When LaFe₂B₂ (I4/mmm, #139) is calculated with r2SCAN meta-GGA, the formation energy is -0.24 eV/atom.

We ran r²SCAN+rVV10 on Cs₂Sn₂Se₂S (C2/m, #12) and found that its E_above_hull is 38 meV atom⁻¹, its E_coh per atom is 3.37 eV/atom, its crystallographic density Dx is 4.80 g/cm³ and its SOC-corrected formation energy is -0.939 eV/atom.